| formula | system | functional | remark | result |
|---|---|---|---|---|
| SiH3 adsorbed on Si-terminated NiSi2(111) precovered with 9.5 Cl per nm² | 1.15 nm² cell | optB88-vdW//rev-vdW-DF2 | the same calculation in rev-vdW-DF2 missed its lab check on clean surfaces; the surface itself rearranges; the layer rearranges into a higher form than its reference, and a lower one may exist | formation energy relative to SiH4(g) and H2(g) 0.38 eV; adsorption energy relative to that on the clean surface (positive = destabilized) 1.05 eV |
| reaction Cu(hfac)2(g) + 21/4 O3(g) → Cu(s) + 5/2 CF4(g) + 7/4 CO2(g) + 23/4 CO(g) + 21/4 O2(g) + 2 HF(g) | hfac: hexafluoroacetylacetonate | RPBE//rev-vdW-DF2 | this method missed its lab check, putting depositions too far uphill | ΔE_rxn (electronic) -17.22 eV; ΔG at 200 °C with each gas at 1 bar -25.82 eV; ΔG at 300 °C with each gas at 1 bar -27.50 eV; ΔG at 400 °C with each gas at 1 bar -29.16 eV |
| diamond (C) | (Be_C–Mg_C) defect complex, charge +1, spin 1/2, about Cs symmetry, nucleus: C with 4 C at 1.54 to 1.55 Å, 2.39 Å from the atom with the most spin, mean of 2 alike | HSE06 hybrid DFT | - | smallest-magnitude principal value of the ¹³C hyperfine tensor 16.3 MHz; middle principal component of the carbon-13 HFC tensor (ordered by magnitude) 16.4 MHz; ¹³C hyperfine principal value A_zz (largest in magnitude) 30.9 MHz; core contribution to A_iso(¹³C) -4.69 MHz |
| gallium zinc oxide (amorphous, 1 Ga per 2 Zn) | O atom (of a hydroxyl; neighbours Ga at 1.94 Å (which has 3 O), Ga at 1.99 Å (5 O); H at 0.974 Å; 0.97 Å from the defect) at interstitial H (charge -1; as a hydroxyl; nearest metals Ga at 2.3 Å, Ga at 2.5 Å, Ga at 2.5 Å, Zn at 3.0 Å and Zn at 3.5 Å) | r2SCAN meta-GGA | such values missed their lab check; a learned potential made the glass; metals trap two of the electrons, and in HSE06 such forms are almost never as stable as charge +1 | oxygen-17 quadrupolar coupling C_Q 6.79 MHz; EFG asymmetry parameter η 0.77 |
| Ga_Al near the a-Al2O3/a-InGa3Zn2O8 interface | 2.0 Å into the amorphous Al2O3 from interface 2, at a site bonded to 4 O | r2SCAN meta-GGA | one site in one model; one charge is only metastable; the glass itself may hold the carrier; the same calculation in HSE06 missed its lab check | +1/0 trap level above the valence band edge of amorphous InGa3Zn2O8 0.13 eV |
| non-crystalline In–Ga–Zn oxide with [In]:[Ga]:[Zn] = 5:1:6 | O atom (bonded to 2 In and 2 Zn; 2.96 Å from the defect) at an O vacancy holding two H (charge +2; as one H on metal and a hydroxyl; the missing O was bonded to 1 In and 2 Zn; nearest metals Zn at 1.9 Å, Zn at 2.0 Å, In at 2.2 Å, Zn at 2.7 Å and Zn at 3.1 Å) | LAK on r2SCAN geometries | such values missed their lab check; a learned potential made the glass | oxygen-17 quadrupolar coupling C_Q 2.47 MHz |
| bimolecular oxidative-addition reaction between IrCl(CO)2(g) and CH3OH(g) producing IrH(CH3O)Cl(CO)2(g) | - | ωB97X-D3(BJ) | - | Δ_rS(298 K, 1 bar) -169.3 J/(mol K); ZPE contribution to the enthalpy of reaction 0.0 kJ/mol |
| β-Si3N4(0001) with 6.0 NH2 and 6.0 NH per nm² | band of the umbrella of CH3 bonded to C (one mode per cell) at the reacting site after the step N-H* + Si(nPr)(OMe)3 → N-Si(nPr)(OMe)2* + MeOH, 1.5 nm² cell | DFT (PBEsol) | not checked against measurements; the product may have lower forms; rough, from few k-points | IR intensity per cell summed over both in-plane directions 3.1 km/mol |
| lone Cr ad-atom on Pt(111) | - | transition-state theory on RPBE with r2SCAN+rVV10's prefactor | the same calculation in r2SCAN+rVV10 missed its lab check on barriers | hopping rate per path in the easiest direction at 25 °C 1.5e+10 s⁻¹; hopping rate per path in the easiest direction at 100 °C 4.2e+10 s⁻¹ |
| (2×1)-reconstructed Si0.5Ge0.5(100) surface with every dimer atom capped by a single Cl | one impact of a neutral 25 eV Kr atom, incident along the normal, on a line that passes 0.53 Å from Cl 2.0 Å above the top and 1.22 Å from Ge at the top, slab at 0 K, at the moment of the greatest force on the projectile | r2SCAN meta-GGA | not checked against measurements; one trajectory, not a mean | potential energy U, with U = 0 for the slab at rest and the projectile infinitely far away 9.25 eV |
| dissociation of adsorbed Al(CH2CHCH2)(CH3)2 into adsorbed Al(CH3)2 and CH2CHCH2 on the Al-terminated Ni2Al3(10-11) surface | - | RPBE//rev-vdW-DF2 | this method puts whole depositions too far uphill | Δ_rE for separately adsorbed species -0.48 eV |
| gaseous BF(NH2)2 | name: diaminofluoroborane | binary-encounter-Bethe (BEB) theory on G0W0 levels//ωB97X-D3(BJ) | not checked against measurements | electron energy E_max at peak ionization cross section 88 eV |